PBEsol gives BiCdAsO₅ [P1̄] ((001)-plane biaxial strain: +3%, cell clamped out of plane) an electron band mass of 1.22 m_0.